V<sub>7</sub>Mo (R-3m) / DFT-r2SCAN / states at the Fermi level per eV per atom of its element (V 3d) 1.17 / states at the Fermi level per eV per atom of its element (Mo 4d) 0.57
Li<sub>2</sub>GdYF<sub>8</sub> (I-4) / r²SCAN shifted to the HSE06 gap / refractive index at long wavelengths 1.46 / electronic permittivity 2.13 / refractive index at 589 nm 1.46 / birefringence at long wavelengths 0.012 / birefringence at 589 nm 0.013 / Abbe number 130
K2IrCl4F2 (C2/m) / DFT-r2SCAN / site moments (Ir) 0.48 μB / site moments (F) 0.07 μB
Pd2TiSb (P4/mmm) / DFT-r2SCAN (remark: metallic, and in good metals electrons carry most of the heat) / electronic thermal conductivity by Wiedemann Franz at 300 K 26 W/(m K) / bulk over shear modulus 3.07 / longitudinal sound speed 4.83 km/s / transverse sound speed 2.30 km/s / mean sound speed 2.59 km/s / Debye temperature 302 K / minimum lattice thermal conductivity 0.80 W/(m K)